{"compound": "MgBe3Se4", "space_group": "Amm2, #38", "method": "r²SCAN+rVV10", "volume [Å³ per atom]": 19}
{"compound": "Ta6NbVP8", "space_group": "Cmm2", "method": "DFT (r2SCAN)", "calculated band gap [eV]": 0.0}
{"compound": "Y2Be2O5", "space_group": "C2/c", "method": "DFT (r2SCAN)", "density [g/cm³]": 4.99, "energy above competing phases [meV/atom]": 77, "cohesive energy [eV/atom]": 6.74}
{"compound": "Ta7Nb2Te", "space_group": "P2_1/c, #14", "method": "DFT (r2SCAN)", "net moment [μB per atom]": 0.0}
{"compound": "SrSc2Te4", "space_group": "Pnma, #62", "method": "r²SCAN+rVV10", "net moment [μB per atom]": 0.0}
{"compound": "K7Na", "space_group": "Fm-3m, #225", "method": "DFT (r2SCAN)", "density [g/cm³]": 0.86, "energy above competing phases [meV/atom]": 17, "cohesive energy [eV/atom]": 0.87, "states at Fermi level [per eV per atom]": 0.74}
{"compound": "Au4HgSb12", "space_group": "Im-3, #204", "system": "(310) slab", "method": "DFT (r2SCAN)", "work function [eV]": 4.7}
{"compound": "V3Mn5Si16", "space_group": "I4/mmm, #139", "method": "DFT (r2SCAN)", "bulk modulus [GPa]": 187}